DFT results

Within optB88-vdW, the (110) surface of LiZrRhSn (F-43m) (t_film = 9.0 Å) is found to have a work function Φ of 3.32 eV.
The (100) surface of MnPt2Cu6 (C2/m) (t_film = 5.3 Å) was studied in r²SCAN (remark: not the ground state), where its work function Φ equals 4.24 eV.
The (110) surface of CaPb (P4/mmm) (t_film = 5.0 Å) was studied in DFT-LDA, where its work function Φ equals 2.96 eV.
Within r2SCAN+rVV10, the (001) surface of Cr3C (Pnma) (t_film = 11.2 Å) is found to have a work function Φ of 4.65 eV.
Within DFT-LDA, the (001) surface of MnP-type NiSi (Pnma) (11.0 Å film) is found to have a work function Φ of 4.53 eV. As measured, NiSi (Pnma) has a work function of 4.7 eV.
Within HSE, the (010) surface of PdAuAg4 (C2/m) (t_film = 4.1 Å) is found to have a work function Φ of 4.53 eV.
The (110) surface of NaNiO2 (P21/c) (11.7 Å film) was studied in GGA-PBEsol, where its work function Φ equals 3.71 eV.
The (101) surface of Nb5Ga3 (I4/mcm) (11.3 Å film) was studied in BEEF-vdW, where its work function Φ equals 4.17 eV.